[rev-vdW-DF2] the reaction CH2NCH* → CH2N* + CH* on Mo/Si-terminated tetragonal MoSi2(110) (remark: not checked against measurements): reaction energy relative to isolated adsorbed species, without coadsorbate interactions = -1.31 eV